Computed values

When Ti8NbVCo2 (space group I4/mmm) (+3% biaxial strain in the (001) plane) is calculated with HSE, the electronic density of states near the Fermi level (within about 0.4 eV) is 1.120 states/eV per atom.

We ran GGA-PBEsol on HgSn2ZnS4 (space group C2/m) and found that its lowest zone-center optical phonon frequency (negative if imaginary) is -76.36 1/cm.